Calculated properties

According to r2SCAN meta-GGA, the (010) facet of Mn6Rh5Pd in Cmmm (19.1 Å thick layer) has a total magnetic moment per atom of 2.26 μB/atom.

At the GGA-PBEsol level, Cd7BiSe8 in P-4m2 (two widely spaced dopants) (remark: doubtful: the cell, or its vacuum, may be too small for this result) shows a pair association energy (negative favors association) of 0.157 eV.

According to GGA-PBEsol, a Vac_Rb^{0} center in Rb2PdSSe in Imm2 (35-atom simulation cell, with respect to the elemental phases) has an E_form of 2.23 eV.

According to HSE06 hybrid DFT, a Li_i^{0} center in GdH3 in P-3c1 (supercell of 24 atoms, under gadolinium-rich conditions) (remark: doubtful: it includes the strain energy of another functional's geometry) has an E_form of 0.78 eV.

According to GGA-PBEsol, a (101) film of GdCo2B2 (about 10 Å thick, with Fe for the outermost Co) has an average DOS within approximately ±0.2 eV of the Fermi level of 0.551 states/eV per atom, a spin polarization ratio near the Fermi energy of 7.91 % and a largest single-site spin moment (m_max) of 6.989 μB.

At the DD-RSH-CAM level, Hg substituting for Cd in RbCdZrF7 in Cmcm (1 in 4) shows a calculated largest energy gap near the Fermi level of 10.26 eV and a calculated energy gap between occupied and unoccupied states of 10.26 eV.

According to r2SCAN meta-GGA, RuPt in P-6m2 has a volume per atom of 14.5 A^3/atom.

At the GAM level, the (010) facet of RbCl2F in Cm (9.2 Å thick layer) (remark: doubtful: it includes the strain energy of another functional's geometry) shows a γ_surf of 0.14 J m-2.

At the r2SCAN meta-GGA level, S substituting for O in RaSrNiWO6 in F-43m (1 in 24) (remark: not the ground state) shows a ⟨dNN⟩ (dopant site, 2-fold coordination) of 2.270 Å and a relative change in volume per atom of 3.479 %.

At the rMS-RPBEl level, the (010) facet of Hg2ZnS3 in Cmc2_1 (7.0 Å thick layer) shows an EA of 4.20 eV.

According to optB86b-vdW, AgGa2Al5 in C2/m has an average DOS within approximately ±0.4 eV of the Fermi level of 0.354 states/eV per atom.

At the r²SCAN+SOC level, a Sn_Sb center in Sr2Rh5Sb4 in Fmmm (1/12 substitution) shows an average DOS within approximately ±0.4 eV of the Fermi level of 0.512 states/eV per atom.

At the PET-MAD-S 1.6 (machine-learned potential) level, the (001) facet of rock-salt AgF (7.3 Å thick layer) shows a γ_surf of 0.39 J m-2.

According to DFT-LDA, Ga substituting for Hg (next to 3 S and 1 Se) in Hg3S2Se in Cm (1 in 18) has a calculated energy gap between occupied and unoccupied states of 0.000 eV.

According to r2SCAN meta-GGA, ordered Al0.8In0.2As0.4Sb0.6 in Cm has a formation energy from the elements of -0.36 eV atom⁻¹.

At the optB88-vdW level, Ta8Co in I4/mmm shows an average DOS within approximately ±0.2 eV of the Fermi level of 0.929 states/eV per atom.

According to HSE06 hybrid DFT, the (110) surface of LaScZn2 in P4/mmm (7.3 Å film) has a work function φ of 3.37 eV.

According to HSE03, a Vac_Pd^{0} center (site 5 of 5) in ScPd14Ag in P4/mmm (supercell of 32 atoms) has an average DOS within approximately ±0.4 eV of the Fermi level of 0.855 states/eV per atom.

According to TPSS, the (100) facet of ordered Sr0.5Ca0.5TiO3 in I-42m (10.8 Å thick layer) has an EA of 3.56 eV.

According to r2SCAN meta-GGA, a Vac_Ag^{0} center (site 2 of 5) in ordered Ag3In0.25Al0.75 in P4/mmm (supercell of 32 atoms) (remark: doubtful) has an average DOS within approximately ±0.4 eV of the Fermi level of 0.318 states/eV per atom.

According to HSE06 hybrid DFT, a S_Se center (site 5 of 5) in ZrPt3Se5Te3 in P3m1 (1/15 substitution) has an average DOS within approximately ±0.4 eV of the Fermi level of 0.256 states/eV per atom.

At the r2SCAN meta-GGA level, the (11-20) surface of ZrTiAs2 in P-3m1 (7.4 Å film) shows an average DOS within approximately ±0.2 eV of the Fermi level of 0.698 states/eV per atom.

According to r2SCAN meta-GGA, a Tl_In center in ordered In0.25Ga0.25Al0.5Sb in I-4 (1/5 substitution) has a unit-cell edge length a of 6.259 Å, a unit-cell parameter c of 12.53 Å, a ⟨dNN⟩ (dopant site, 4-fold coordination) of 2.857 Å and a relative change in volume per atom of 0.253 %.

According to HSE06 hybrid DFT, the (101) surface of MoPt3Cu2 in P4/mmm (10.7 Å film) (remark: doubtful: it includes the strain energy of another functional's geometry) has a γ_surf of 2.12 J m-2.

At the optB88-vdW level, Ca3Pd2As4 in C2/m (remark: doubtful: it includes the strain energy of another functional's geometry) shows a formation energy from the elements of -0.88 eV atom⁻¹.

At the HSE06 hybrid DFT level, a Ni_Al center in BaCaCuAl in R3m (1/7 substitution) shows an average DOS within approximately ±0.4 eV of the Fermi level of 0.715 states/eV per atom.

At the HSE06 hybrid DFT level, YSeO3F in P2_1/m shows a calculated minimum direct band gap of 5.710 eV.

According to GGA-PBEsol, the (10-10) facet of HfCuZn in P-62m (11.7 Å thick layer) has a calculated band-gap energy of 0.00 eV.

At the GGA-PBEsol level, a Vac_Ag^{0} center (next to 4 Ag, 4 Al and 4 Cu) in Ag4CuAl3 in P2/m (supercell of 32 atoms) shows an average DOS within approximately ±0.4 eV of the Fermi level of 0.270 states/eV per atom.

According to GGA-PBEsol, SrCuMnSe3 in P2_1/m has a closest atom–atom distance of 2.405 Å.

According to HSE06 hybrid DFT, a neutral Ac vacancy in Ac2CoSnO6 in C2/m (30-atom cell, from the pure elements) (remark: not the ground state; doubtful: it includes the strain energy of another functional's geometry) has an E_form of 9.84 eV.

According to GGA-PBEsol, the (11-20) facet of ordered Mg0.5Hg0.5I in R-3m (10.2 Å thick layer) has an EA of 3.39 eV.